DFT results

| crystal | symmetry | method | volume per atom [Å³ per atom] |
|---|---|---|---|
| SrPtO3 | Cmcm, #63 | DFT-r2SCAN | 12.5 |